(111) surface of iridium with 25% of its fcc hollows occupied by oxygen in a 2×2 superstructure, surface Ir atom (bonded to 9 Ir, and to C of the adsorbate; 1.1 Å below the adsorbate-free surface's top heavy atom; one of 2 alike) beside reacted InMe3 (split into CH3In (on Ir) and 2 × CH3 (on Ir)), coverage = 0.98/nm2; r2SCAN on r2SCAN+rVV10 geometries (remark: other products may be lower); ground-state Bader charge of Ir: 0.09 e; atoms-in-molecules (AIM) charge on Ir with the core vacancy present and its charge counted: -0.10 e
Ir atom inserted into amorphous HfO2, defect charge +1, ensemble average over cells; r2SCAN meta-GGA (remark: a learned potential made the glass); Bader net charge q_B of Ir at the top of the migration barrier: 0.47 e; net spin moment at the transition state of migration: 0 μ_B; nearest-neighbour distance of Ir at the migration saddle point: 1.99 angstrom; E_strain of the glass (transition state of migration): 3.55 eV
one Ir atom on free-standing graphene with a divacancy, where it lands; r2SCAN+rVV10; atoms-in-molecules (AIM) charge on Ir: 0.68 e; Hirshfeld atomic spin moment, Ir: 0.49 μ_B; total spin moment of the cell: 1 μ_B; minimum Ir–C distance: 1.99 angstrom
one Ir atom on free-standing monolayer 1H-MoS2 with Re in place of one Mo, where it lands; r2SCAN+rVV10; atoms-in-molecules (AIM) charge on Ir: 0.14 e; Hirshfeld atomic spin moment, Ir: 0.00 μ_B; total spin moment of the cell: 0 μ_B; minimum Ir–S distance: 2.19 angstrom; minimum Ir–Re distance: 2.65 angstrom
Ir atom inserted into amorphous Si3N4, charge +2 e, most stable site in each amorphous cell, cell-averaged; r2SCAN meta-GGA (remark: a learned potential made the glass; the guest binds to a flaw of the glass in some cells); atoms-in-molecules (AIM) charge on Ir: 0.41 e; total spin moment of the cell: 1 μ_B
amorphous Ru70Ta30 with one Ru atom replaced by Ir, sample mean, one value per site; r2SCAN meta-GGA (remark: a learned potential made the glass); atoms-in-molecules (AIM) charge on Ir: -0.91 e; volume of the Bader basin of Ir: 17.3 Å^3; μ(Ir): 0.0 μ_B; distance from Ir to its nearest neighbor: 2.53 angstrom
Ir atom inserted into amorphous Al2O3, defect charge +1, ensemble average over cells; r2SCAN meta-GGA (remark: a learned potential made the glass); Q_Bader(Ir) at the initial minimum of the migration path: 0.25 e; total magnetic moment in the initial state of migration: 0 μ_B; d_NN(Ir) in the initial state of migration: 2.05 angstrom; strain energy of the glass in the initial state of migration: 2.08 eV
an extra Ir atom in amorphous SiO2, charge +3, mean over cells' lowest sites; r2SCAN meta-GGA (remark: a learned potential made the glass); atoms-in-molecules (AIM) charge on Ir: 1.46 e; total spin moment of the cell: 1 μ_B
single Ir atom on free-standing monolayer 1H-WSe2 with a V_WSe3 vacancy complex (one W and three neighbouring Se, cut from the upper face), adsorption site on approach from below; r2SCAN+rVV10; atoms-in-molecules (AIM) charge on Ir: -0.37 e; Hirshfeld atomic spin moment, Ir: 0.04 μ_B; total spin moment of the cell: 1 μ_B; minimum Ir–Se distance: 2.41 angstrom; minimum Ir–W distance: 2.82 angstrom
amorphous W64B20N16 with one W atom replaced by Ir, sample mean, one value per site; r2SCAN meta-GGA (remark: a learned potential made the glass); atoms-in-molecules (AIM) charge on Ir: -0.72 e; volume of the Bader basin of Ir: 16.9 Å^3; μ(Ir): 0.0 μ_B; distance from Ir to its nearest neighbor: 2.14 angstrom
single Ir adatom on free-standing pristine monolayer h-BN under 2% biaxial tensile strain, where the atom settles on the sheet; r2SCAN+rVV10; atoms-in-molecules (AIM) charge on Ir: -0.05 e; Hirshfeld atomic spin moment, Ir: 2.58 μ_B; total spin moment of the cell: 3 μ_B; minimum Ir–B distance: 2.39 angstrom; minimum Ir–N distance: 2.45 angstrom
interstitial Ir in a-SiCN:H with 39 at.% H, charge +3 e, most stable site in each amorphous cell, cell-averaged; r2SCAN meta-GGA (remark: the glass is a bond-switching model); atoms-in-molecules (AIM) charge on Ir: 0.14 e; total spin moment of the cell: 0 μ_B
one Ir atom on free-standing monolayer 1H-WS2 with two neighbouring S vacancies in the upper face, where it lands from below; r2SCAN+rVV10; atoms-in-molecules (AIM) charge on Ir: 0.17 e; Hirshfeld atomic spin moment, Ir: 0.61 μ_B; total spin moment of the cell: 1 μ_B; minimum Ir–S distance: 2.22 angstrom; minimum Ir–W distance: 2.66 angstrom
amorphous W36Si14N50 with one W atom replaced by Ir, sample mean, one value per site; r2SCAN meta-GGA (remark: a learned potential made the glass); atoms-in-molecules (AIM) charge on Ir: -0.33 e; volume of the Bader basin of Ir: 18.4 Å^3; μ(Ir): 0.0 μ_B; distance from Ir to its nearest neighbor: 2.12 angstrom
Ru (ruthenium) (space group P6_3/mmc, no. 194), Ir replacing Ru at the I_1 fault, (0001) plane,; r2SCAN meta-GGA; Bader charge on Ir at the site closest to the fault plane: -0.44 e; nearest-neighbor distance of Ir on the site nearest the fault plane: 2.681 angstrom; iridium Bader net charge away from the fault (bulk-like site): -0.43 e; d_NN(Ir) far from the fault: 2.648 angstrom; defect relaxation volume away from the fault, in the bulk-like region: 0.7 Å^3
excess Ir atom dissolved in fluorosilicate glass (SiOF) at 7% F, charge 0 e, most stable site in each amorphous cell, cell-averaged; r2SCAN meta-GGA (remark: the glass is a bond-switching model); atoms-in-molecules (AIM) charge on Ir: -0.14 e; total spin moment of the cell: 1 μ_B
Ir atom inserted into amorphous TaC, inserted into the largest voids, then relaxed, average over sites; r2SCAN meta-GGA (remark: a learned potential made the glass); Bader effective charge of Ir at the easiest hop's saddle, positive for electron loss: -0.36 e; Bader volume of Ir at the saddle point of the lowest-barrier hop: 18.2 Å^3; magnetic moment of Ir at the saddle point of the lowest-barrier hop: 0.0 μ_B; nearest-neighbor distance of Ir at the saddle point of the lowest-barrier hop: 2.06 angstrom
amorphous Cu50Ta50 with one Ta atom replaced by Ir, sample mean, one value per site; r2SCAN meta-GGA (remark: a learned potential made the glass); atoms-in-molecules (AIM) charge on Ir: -1.50 e; volume of the Bader basin of Ir: 20.9 Å^3; μ(Ir): 0.0 μ_B; distance from Ir to its nearest neighbor: 2.53 angstrom
one Ir atom on free-standing monolayer 1H-MoSe2 with a vacancy of one Mo and three of its Se neighbours (cut from the upper face), where it lands from below; r2SCAN+rVV10; atoms-in-molecules (AIM) charge on Ir: -0.33 e; Hirshfeld atomic spin moment, Ir: 0.34 μ_B; total spin moment of the cell: 3 μ_B; minimum Ir–Se distance: 2.40 angstrom; minimum Ir–Mo distance: 2.88 angstrom
an extra Ir atom in amorphous Pd78Cu6Si16, relaxed from the largest voids, mean over sites; r2SCAN meta-GGA (remark: a learned potential made the glass); Bader effective charge of Ir at the easiest hop's saddle, positive for electron loss: -0.81 e; Bader volume of Ir at the saddle point of the lowest-barrier hop: 18.6 Å^3; magnetic moment of Ir at the saddle point of the lowest-barrier hop: 0.0 μ_B; nearest-neighbor distance of Ir at the saddle point of the lowest-barrier hop: 2.29 angstrom